Relaxed structures from a DFT study of Si on Mo's site paired with one Mo vacancy in MoSi2 (I4/mmm)

They can include metastable forms and reference structures, such as a clean host or a free molecule. Learned potentials proposed many of the starting structures, and made any amorphous part.

A periodic cell (Mo98Si201), relaxed in r2SCAN:
299
Lattice="0 0 15.6363 0 -16.0089 0 16.0089 0 0" pbc="T T T"
Mo 9.637 -16.007 0.001
Mo 12.863 -15.988 -0.001
Mo 6.343 -12.809 0.003
Mo 6.415 -9.604 0.002
Mo 9.594 -9.601 0
Mo 0.003 -6.413 0.001
Mo 3.208 -6.439 0.004
Mo 6.41 -6.413 0.003
Mo 9.611 -6.401 0.001
Mo 12.808 -6.401 0.002
Mo 0.015 -3.248 0.016
Mo 3.22 -3.239 0.014
Mo 6.419 -3.215 0.003
Mo 9.619 -3.201 0.003
Mo 12.819 -3.203 0.005
Mo 3.29 -0.107 0.045
Mo 6.43 -0.013 0.009
Si 3.483 -12.523 0.196
Si 1.281 -11.501 1.062
Si 14.458 -11.256 1.249
Si 1.616 -14.666 1.284
Si 4.853 -14.495 1.32
Si 8.011 -14.421 1.29
Si 11.201 -14.405 1.294
Si 14.322 -14.257 1.316
Si 8.013 -11.201 1.293
Si 11.191 -11.179 1.293
Si 1.6 -8.033 1.289
Si 4.811 -7.998 1.297
Si 8.021 -7.987 1.291
Si 11.207 -7.999 1.288
Si 14.395 -8.005 1.29
Si 1.619 -4.829 1.3
Si 4.813 -4.819 1.293
Si 8.015 -4.806 1.289
Si 11.214 -4.804 1.288
Si 14.409 -4.82 1.298
Si 1.588 -1.623 1.286
Si 4.829 -1.641 1.307
Si 8.019 -1.615 1.287
Si 11.233 -1.6 1.283
Si 14.445 -1.646 1.285
Si 4.916 -11.065 1.379
Si 12.824 -16.001 2.606
Si 6.413 -12.821 2.624
Si 9.602 -12.808 2.624
Si 12.766 -12.781 2.633
Si 15.965 -12.824 2.615
Si 0 -9.61 2.607
Si 3.165 -9.625 2.608
Si 9.608 -9.599 2.625
Si 12.822 -9.617 2.612
Si 0.004 -6.418 2.624
Si 3.204 -6.419 2.627
Si 6.41 -6.404 2.628
Si 9.614 -6.4 2.626
Si 12.807 -6.409 2.625
Si 0.016 -3.239 2.629
Si 3.204 -3.214 2.628
Si 6.417 -3.219 2.629
Si 9.617 -3.205 2.623
Si 12.82 -3.206 2.623
Si 0.003 -0.076 2.646
Si 3.24 -0.059 2.628
Si 6.426 -0.029 2.635
Si 9.615 -0.011 2.624
Si 3.238 -12.797 2.666
Si 6.443 -9.569 2.652
Mo 1.601 -14.433 3.835
Mo 4.811 -14.422 3.914
Mo 8.006 -14.412 3.909
Mo 11.203 -14.411 3.909
Mo 14.398 -14.424 3.897
Mo 1.594 -11.239 3.867
Mo 4.814 -11.209 3.915
Mo 8.003 -11.209 3.911
Mo 11.197 -11.203 3.912
Mo 14.396 -11.21 3.914
Mo 1.601 -8.02 3.908
Mo 4.805 -8.017 3.911
Mo 8.011 -8.002 3.916
Mo 11.206 -8.006 3.91
Mo 14.406 -8.011 3.91
Mo 1.608 -4.824 3.919
Mo 4.811 -4.817 3.916
Mo 8.014 -4.808 3.915
Mo 11.213 -4.803 3.912
Mo 14.41 -4.815 3.918
Mo 1.611 -1.632 3.931
Mo 4.826 -1.626 3.93
Mo 8.017 -1.609 3.914
Mo 11.217 -1.603 3.908
Mo 14.413 -1.62 3.913
Si 3.202 -12.822 5.196
Si 6.412 -12.814 5.206
Si 9.606 -12.811 5.201
Si 12.801 -12.812 5.201
Si 16.005 -12.816 5.177
Si 3.193 -9.618 5.189
Si 6.407 -9.606 5.212
Si 9.605 -9.603 5.203
Si 12.805 -9.607 5.197
Si 16.006 -9.611 5.188
Si 0.001 -6.413 5.201
Si 3.205 -6.413 5.202
Si 6.406 -6.407 5.204
Si 9.615 -6.401 5.204
Si 12.809 -6.408 5.201
Si 0.003 -3.223 5.21
Si 3.208 -3.218 5.21
Si 6.413 -3.215 5.208
Si 9.615 -3.205 5.202
Si 12.812 -3.21 5.205
Si 0.003 -0.01 5.194
Si 3.21 -0.017 5.2
Si 6.412 -0.013 5.208
Si 9.61 -0.007 5.2
Si 12.807 -0.009 5.2
Si 1.603 -14.421 6.519
Si 4.804 -14.421 6.532
Si 8.006 -14.416 6.535
Si 11.205 -14.414 6.53
Si 14.405 -14.417 6.522
Si 1.597 -11.213 6.506
Si 4.8 -11.21 6.53
Si 8.004 -11.208 6.534
Si 11.202 -11.205 6.53
Si 14.405 -11.208 6.52
Si 1.601 -8.011 6.526
Si 4.802 -8.008 6.531
Si 8.007 -8.001 6.536
Si 11.206 -8.003 6.532
Si 14.406 -8.006 6.528
Si 1.605 -4.81 6.538
Si 4.806 -4.808 6.538
Si 8.009 -4.805 6.537
Si 11.21 -4.803 6.536
Si 14.408 -4.807 6.537
Si 1.605 -1.612 6.536
Si 4.807 -1.612 6.541
Si 8.009 -1.608 6.536
Si 11.21 -1.605 6.533
Si 14.408 -1.608 6.532
Mo 3.201 -12.815 7.799
Mo 6.399 -12.812 7.821
Mo 9.6 -12.809 7.817
Mo 12.8 -12.806 7.812
Mo 16.005 -12.812 7.791
Mo 3.202 -9.61 7.809
Mo 6.402 -9.609 7.821
Mo 9.601 -9.605 7.818
Mo 12.803 -9.604 7.815
Mo 16.006 -9.608 7.805
Mo 0 -6.407 7.819
Mo 3.204 -6.41 7.82
Mo 6.405 -6.407 7.822
Mo 9.607 -6.403 7.823
Mo 12.807 -6.403 7.82
Mo 0.002 -3.204 7.827
Mo 3.204 -3.21 7.828
Mo 6.408 -3.206 7.825
Mo 9.61 -3.203 7.824
Mo 12.81 -3.203 7.825
Mo 0 -0.007 7.809
Mo 3.202 -0.006 7.816
Mo 6.406 -0.004 7.823
Mo 9.606 -0.003 7.821
Mo 12.805 -0.001 7.818
Si 1.603 -14.418 9.101
Si 4.796 -14.418 9.109
Si 8 -14.413 9.11
Si 11.203 -14.41 9.104
Si 14.405 -14.406 9.093
Si 1.596 -11.206 9.085
Si 4.798 -11.212 9.103
Si 7.999 -11.21 9.107
Si 11.2 -11.203 9.1
Si 14.402 -11.203 9.093
Si 1.6 -8.004 9.1
Si 4.802 -8.006 9.105
Si 8.003 -8.002 9.108
Si 11.205 -8.002 9.107
Si 14.405 -8.003 9.102
Si 1.603 -4.803 9.113
Si 4.803 -4.804 9.114
Si 8.005 -4.801 9.114
Si 11.211 -4.8 9.113
Si 14.411 -4.801 9.112
Si 1.602 -1.601 9.118
Si 4.798 -1.604 9.115
Si 8.006 -1.606 9.113
Si 11.21 -1.602 9.112
Si 14.409 -1.6 9.114
Si 16.005 -16 10.429
Si 0.001 -12.799 10.402
Si 3.182 -12.807 10.415
Si 6.393 -12.818 10.442
Si 9.596 -12.808 10.435
Si 12.795 -12.8 10.417
Si 3.199 -9.599 10.424
Si 6.397 -9.608 10.435
Si 9.598 -9.6 10.433
Si 12.802 -9.596 10.432
Si 16.007 -9.594 10.419
Si 0.001 -6.401 10.439
Si 3.201 -6.403 10.44
Si 6.4 -6.402 10.442
Si 9.609 -6.398 10.44
Si 12.81 -6.399 10.44
Si 6.393 -3.194 10.449
Si 9.611 -3.198 10.445
Si 12.821 -3.191 10.449
Si 6.399 -0.009 10.446
Si 9.604 -0.002 10.441
Si 12.807 0.001 10.44
Si 0.005 -3.198 10.452
Si 3.197 -3.194 10.454
Si 3.198 -0.01 10.461
Mo 1.589 -14.401 11.678
Mo 4.799 -14.411 11.737
Mo 7.999 -14.411 11.732
Mo 11.193 -14.402 11.721
Mo 14.375 -14.377 11.708
Mo 1.589 -11.167 11.663
Mo 7.993 -11.208 11.726
Mo 11.191 -11.194 11.714
Mo 14.405 -11.203 11.725
Mo 1.601 -8 11.723
Mo 4.804 -8.013 11.726
Mo 8.003 -8.003 11.726
Mo 11.203 -8.001 11.726
Mo 14.403 -8 11.72
Mo 1.605 -4.805 11.731
Mo 4.803 -4.809 11.734
Mo 8.009 -4.803 11.73
Mo 11.213 -4.796 11.731
Mo 14.412 -4.799 11.731
Mo 4.804 -1.606 11.731
Mo 8.01 -1.601 11.734
Mo 11.218 -1.593 11.736
Mo 4.781 -11.223 11.751
Mo 1.586 -1.595 11.755
Mo 14.423 -1.585 11.755
Si 3.17 -12.876 12.946
Si 0.018 -12.802 12.932
Si 12.825 -15.977 13.023
Si 0.043 -15.913 13.002
Si 6.398 -12.826 13.021
Si 9.594 -12.807 13.011
Si 12.745 -12.767 12.981
Si 3.174 -9.617 13.011
Si 6.422 -9.585 12.999
Si 9.6 -9.595 13.009
Si 12.807 -9.605 13.014
Si 16 -9.592 13.005
Si 0.002 -6.404 13.013
Si 3.205 -6.408 13.013
Si 6.404 -6.401 13.017
Si 9.61 -6.397 13.014
Si 12.806 -6.4 13.015
Si 0.015 -3.204 13.038
Si 3.194 -3.188 13.029
Si 6.407 -3.208 13.02
Si 9.613 -3.201 13.019
Si 12.82 -3.195 13.023
Si 6.39 -0.008 13.019
Si 9.608 -0.002 13.017
Si 3.069 -15.898 13.119
Si 7.999 -14.422 14.349
Si 11.203 -14.405 14.336
Si 14.356 -14.145 14.267
Si 8.008 -11.2 14.342
Si 11.184 -11.175 14.339
Si 1.542 -11.126 14.289
Si 4.891 -11.117 14.304
Si 1.602 -8.006 14.345
Si 4.798 -8.016 14.346
Si 8.016 -7.988 14.347
Si 11.209 -8.001 14.349
Si 14.393 -8 14.339
Si 1.617 -4.819 14.348
Si 14.411 -4.809 14.348
Si 4.809 -1.625 14.337
Si 4.752 -14.478 14.375
Si 14.393 -11.198 14.364
Si 4.807 -4.81 14.353
Si 8.012 -4.803 14.351
Si 11.214 -4.802 14.352
Si 1.611 -1.607 14.407
Si 8.016 -1.613 14.351
Si 11.228 -1.601 14.353
Si 14.45 -1.618 14.378
Mo 1.59 -13.563 14.781
Si 15.743 -15.535 15.45
Mo 9.585 -12.803 15.634
Mo 12.761 -12.774 15.628
Mo 3.221 -9.645 15.632
Mo 12.791 -9.595 15.633
Mo 15.983 -9.581 15.624

A periodic cell (Mo98Si201), relaxed in r2SCAN:
299
Lattice="0 0 15.6363 0 -16.0089 0 16.0089 0 0" pbc="T T T"
Mo 6.412 -16.004 0
Mo 9.61 -16.006 -0.001
Mo 9.625 -12.805 -0.001
Mo 12.825 -12.827 0.003
Mo 9.605 -9.596 0.002
Mo 12.767 -9.578 0.009
Mo 3.208 -6.368 0.002
Mo 6.424 -6.38 0.001
Mo 9.607 -6.391 0.001
Mo 12.799 -6.383 0.002
Mo 15.996 -6.366 0.002
Mo 3.201 -3.201 0
Mo 6.406 -3.192 0
Mo 9.604 -3.196 0
Mo 12.804 -3.187 0
Mo 16.005 -3.17 0.001
Si 2.824 -10.061 0.127
Mo 0.694 -11.257 0.829
Si 1.535 -7.996 1.22
Si 4.818 -14.403 1.297
Si 8.012 -14.407 1.287
Si 11.206 -14.4 1.294
Si 1.647 -14.314 1.266
Si 4.859 -11.201 1.279
Si 8.019 -11.203 1.295
Si 11.195 -11.2 1.293
Si 4.819 -7.977 1.252
Si 8.016 -7.981 1.295
Si 11.2 -7.978 1.298
Si 14.409 -7.988 1.257
Si 1.601 -4.785 1.298
Si 4.816 -4.789 1.292
Si 8.009 -4.791 1.291
Si 11.207 -4.798 1.288
Si 14.391 -4.785 1.292
Si 1.608 -1.58 1.286
Si 4.812 -1.596 1.287
Si 8.005 -1.597 1.289
Si 11.189 -1.609 1.291
Si 14.397 -1.601 1.295
Si 14.291 -14.503 1.35
Si 14.279 -11.148 1.356
Si 0.013 -15.995 2.617
Si 3.202 -15.985 2.619
Si 6.406 -16.002 2.622
Si 9.601 -16.004 2.624
Si 6.405 -12.802 2.623
Si 9.604 -12.801 2.627
Si 12.802 -12.779 2.633
Si 3.131 -12.718 2.569
Si 3.152 -9.649 2.632
Si 6.414 -9.591 2.608
Si 9.604 -9.594 2.629
Si 12.788 -9.589 2.63
Si -0.001 -6.384 2.615
Si 3.192 -6.4 2.603
Si 6.4 -6.399 2.616
Si 9.606 -6.389 2.626
Si 12.815 -6.401 2.615
Si 0.001 -3.188 2.623
Si 3.204 -3.19 2.622
Si 6.406 -3.193 2.623
Si 9.601 -3.198 2.626
Si 12.801 -3.196 2.626
Si 12.777 -0.021 2.643
Si 0.041 -12.778 2.708
Si 0.016 -9.621 2.654
Mo 1.601 -14.395 3.901
Mo 4.801 -14.394 3.907
Mo 8.005 -14.398 3.907
Mo 11.206 -14.403 3.914
Mo 14.412 -14.387 3.895
Mo 1.591 -11.192 3.945
Mo 4.808 -11.187 3.89
Mo 8.005 -11.198 3.911
Mo 11.195 -11.198 3.915
Mo 1.609 -7.995 3.876
Mo 4.793 -8.005 3.881
Mo 8.005 -7.995 3.912
Mo 11.207 -7.991 3.917
Mo 14.426 -8.012 3.888
Mo 1.599 -4.789 3.91
Mo 4.801 -4.796 3.908
Mo 8.002 -4.796 3.911
Mo 11.208 -4.795 3.911
Mo 14.408 -4.795 3.91
Mo 1.6 -1.587 3.903
Mo 4.8 -1.59 3.905
Mo 8.004 -1.593 3.91
Mo 11.203 -1.596 3.913
Mo 14.408 -1.588 3.909
Mo 14.362 -11.193 3.974
Si 0.004 -15.995 5.196
Si 3.207 -15.998 5.194
Si 6.397 -15.993 5.193
Si 9.602 -16.001 5.199
Si 12.804 -16 5.205
Si 3.208 -12.794 5.189
Si 6.399 -12.793 5.195
Si 9.601 -12.797 5.201
Si 12.794 -12.795 5.215
Si 16.003 -12.78 5.223
Si 3.199 -9.603 5.203
Si 6.404 -9.597 5.192
Si 9.602 -9.595 5.202
Si 12.796 -9.597 5.214
Si 16.003 -9.607 5.213
Si 0.004 -6.397 5.194
Si 3.202 -6.397 5.188
Si 6.395 -6.403 5.192
Si 9.604 -6.396 5.2
Si 12.808 -6.396 5.196
Si 0.003 -3.193 5.197
Si 3.202 -3.193 5.195
Si 6.4 -3.196 5.196
Si 9.601 -3.2 5.2
Si 12.808 -3.196 5.199
Si 1.605 -14.395 6.529
Si 4.803 -14.397 6.527
Si 8.003 -14.4 6.529
Si 11.202 -14.401 6.534
Si 14.407 -14.399 6.534
Si 1.606 -11.199 6.532
Si 4.803 -11.198 6.527
Si 8.002 -11.197 6.531
Si 11.201 -11.196 6.538
Si 14.405 -11.194 6.548
Si 1.602 -7.999 6.528
Si 4.8 -7.996 6.526
Si 8.002 -7.995 6.532
Si 11.205 -7.993 6.535
Si 14.409 -7.996 6.534
Si 1.603 -4.798 6.529
Si 4.803 -4.798 6.528
Si 8 -4.799 6.529
Si 11.206 -4.797 6.53
Si 14.41 -4.797 6.529
Si 1.603 -1.592 6.527
Si 4.804 -1.595 6.527
Si 8.002 -1.595 6.527
Si 11.203 -1.597 6.529
Si 14.409 -1.594 6.528
Mo 0.001 -16.001 7.814
Mo 3.203 -16.003 7.814
Mo 6.404 -16.003 7.814
Mo 9.604 -16.003 7.816
Mo 12.805 -16.004 7.815
Mo 0.001 -12.801 7.833
Mo 3.205 -12.799 7.823
Mo 6.405 -12.798 7.817
Mo 9.605 -12.799 7.82
Mo 12.805 -12.8 7.827
Mo 0.005 -9.595 7.837
Mo 3.205 -9.596 7.827
Mo 6.4 -9.596 7.82
Mo 9.604 -9.596 7.821
Mo 12.808 -9.594 7.829
Mo 0.003 -6.399 7.818
Mo 3.201 -6.399 7.819
Mo 6.4 -6.399 7.819
Mo 9.604 -6.397 7.819
Mo 12.809 -6.396 7.817
Mo 0.001 -3.195 7.817
Mo 3.202 -3.197 7.816
Mo 6.402 -3.197 7.816
Mo 9.603 -3.198 7.815
Mo 12.808 -3.196 7.816
Si 1.608 -14.405 9.102
Si 4.81 -14.403 9.099
Si 8.005 -14.401 9.103
Si 11.203 -14.4 9.105
Si 14.403 -14.403 9.1
Si 1.607 -11.199 9.112
Si 4.807 -11.197 9.11
Si 8.005 -11.197 9.105
Si 11.207 -11.196 9.11
Si 14.408 -11.195 9.125
Si 1.605 -7.997 9.117
Si 4.801 -7.997 9.115
Si 8.003 -7.994 9.107
Si 11.206 -7.994 9.109
Si 14.409 -7.995 9.113
Si 1.604 -4.797 9.104
Si 4.803 -4.799 9.105
Si 8.001 -4.8 9.104
Si 11.205 -4.798 9.104
Si 14.408 -4.797 9.104
Si 1.604 -1.597 9.1
Si 4.806 -1.597 9.101
Si 8.004 -1.598 9.101
Si 11.2 -1.601 9.099
Si 14.408 -1.598 9.1
Si 9.603 -16.005 10.432
Si 0.001 -12.804 10.428
Si 3.212 -12.806 10.436
Si 6.41 -12.797 10.435
Si 9.607 -12.798 10.437
Si 12.808 -12.791 10.444
Si 6.41 -9.594 10.444
Si 9.608 -9.594 10.439
Si 12.807 -9.595 10.447
Si 0.003 -6.391 10.439
Si 3.203 -6.394 10.446
Si 6.398 -6.402 10.444
Si 9.606 -6.396 10.437
Si 12.809 -6.395 10.44
Si 0.001 -3.198 10.434
Si 3.206 -3.198 10.437
Si 6.404 -3.201 10.435
Si 9.6 -3.205 10.433
Si 12.805 -3.2 10.433
Si 0.001 -0.003 10.427
Si 3.211 -0.001 10.427
Si 6.412 0.001 10.431
Si 12.796 -0.003 10.418
Si -0.001 -9.596 10.459
Si 3.199 -9.602 10.453
Mo 1.613 -14.411 11.718
Mo 4.821 -14.414 11.713
Mo 8.009 -14.403 11.725
Mo 11.207 -14.404 11.724
Mo 14.39 -14.424 11.709
Mo 4.812 -11.193 11.743
Mo 8.013 -11.199 11.726
Mo 11.212 -11.197 11.73
Mo 8.008 -7.994 11.725
Mo 11.208 -7.994 11.726
Mo 14.411 -7.992 11.724
Mo 1.6 -4.79 11.726
Mo 4.804 -4.799 11.728
Mo 8.002 -4.798 11.725
Mo 11.207 -4.796 11.726
Mo 14.409 -4.794 11.727
Mo 1.601 -1.593 11.727
Mo 4.807 -1.599 11.724
Mo 8.006 -1.598 11.723
Mo 11.199 -1.603 11.719
Mo 14.406 -1.596 11.724
Mo 1.601 -11.215 11.774
Mo 14.428 -11.198 11.77
Mo 1.614 -7.994 11.752
Mo 4.792 -8.01 11.763
Si 15.945 -12.883 12.945
Si 3.269 -12.832 13.001
Si 6.423 -12.806 13.008
Si 9.613 -12.799 13.012
Si 12.806 -12.769 13.023
Si 6.426 -9.59 13.026
Si 9.613 -9.595 13.014
Si 12.803 -9.594 13.028
Si 0.007 -9.542 13.028
Si 3.195 -6.393 13.038
Si 6.402 -6.399 13.021
Si 9.609 -6.391 13.013
Si 12.82 -6.412 13.025
Si 16 -6.378 13.02
Si 3.209 -3.196 13.012
Si 6.408 -3.196 13.013
Si 9.601 -3.202 13.01
Si 12.802 -3.202 13.011
Si 16.007 -3.192 13.011
Si 0.004 -0.011 13.004
Si 3.225 -0.01 13
Si 6.415 -0.002 13.01
Si 9.6 0 13.008
Si 12.757 -0.043 12.978
Si 3.186 -9.625 13.054
Si 14.235 -14.525 14.238
Si 1.548 -11.511 14.248
Si 1.68 -14.452 14.309
Si 4.831 -14.415 14.337
Si 8.016 -14.409 14.347
Si 11.186 -14.412 14.339
Si 4.87 -11.2 14.349
Si 8.024 -11.204 14.343
Si 11.221 -11.198 14.347
Si 8.02 -7.982 14.344
Si 11.201 -7.979 14.346
Si 1.6 -4.781 14.341
Si 4.816 -4.791 14.348
Si 8.01 -4.792 14.348
Si 11.203 -4.796 14.348
Si 14.391 -4.789 14.346
Si 1.611 -1.594 14.347
Si 8.007 -1.599 14.348
Si 11.185 -1.614 14.346
Si 14.398 -1.605 14.343
Si 4.832 -7.975 14.395
Si 14.456 -8.047 14.392
Si 1.556 -7.932 14.376
Si 4.813 -1.597 14.352
Si 14.667 -10.9 14.572
Si 15.657 -13.146 15.459
Mo 3.208 -16.001 15.629
Mo 16.003 -15.926 15.632
Mo 3.287 -12.824 15.603
Mo 6.421 -12.803 15.632
Mo 6.443 -9.591 15.633
Mo 12.796 -0.009 15.635
